Calculated properties

formula; symmetry; system; functional; VBM depth below vacuum [eV]
La2(SeO3)3; Pnma; (011) surface; r²SCAN; 7.0
InGa2P3; #9; (010)-oriented surface; r²SCAN; 5.4